First-principles data

When BiSb2Te3 (P-3m1, no. 164) is calculated with r2SCAN+rVV10, the rms displacement along one axis at 0 K (Bi) is 0.039 Å, the rms displacement along one axis at 0 K (Sb) is 0.044 Å and the rms displacement along one axis at 0 K (Te) is 0.041 Å.
We ran DFT-r2SCAN on ScAuGe (P63mc) and found that its rms displacement along one axis at 0 K (Sc) is 0.047 Å, its rms displacement along one axis at 0 K (Au) is 0.035 Å and its rms displacement along one axis at 0 K (Ge) is 0.040 Å.
We ran DFT-r2SCAN on BaTi2F10 (C2/c, no. 15) and found that its rms displacement along one axis at 0 K (Ba) is 0.039 Å, its rms displacement along one axis at 0 K (Ti) is 0.041 Å and its rms displacement along one axis at 0 K (F) is 0.067 Å.
When ZnNiAlO4 (C2/c) is calculated with r2SCAN+U, the rms displacement along one axis at 0 K (Zn) is 0.039 Å, the rms displacement along one axis at 0 K (Ni) is 0.034 Å, the rms displacement along one axis at 0 K (Al) is 0.043 Å and the rms displacement along one axis at 0 K (O) is 0.050 Å.